Calculated properties

crystal, space group, case, method, ΔHf [eV/atom], measured
LaPd6Pb, Fm-3m, -, r2SCAN, -0.6, -
LiMg4GaO6, "P3_112, trigonal", -, HSE06, -2.5, -
BaMg5Sb4, "Pmmn, orthorhombic", no spin, r2SCAN+rVV10, -0.7, -
GdRhSi, "Pnma, orthorhombic", -, r2SCAN, -1.0, -
Na2VBr4, "Cmmm, orthorhombic", -, r2SCAN+U, -1.5, -
NiAs-type NiBi, "P6_3/mmc, hexagonal", -, r2SCAN+rVV10, 0.0, "formation enthalpy = -7.8 kJ/mol, or -0.0404 eV/atom"
Sr6Ni2ReO12, "P1, triclinic", -, r2SCAN+U, -2.5, -
K2AgIO6, "Cmmm, orthorhombic", -, r2SCAN, -0.8, -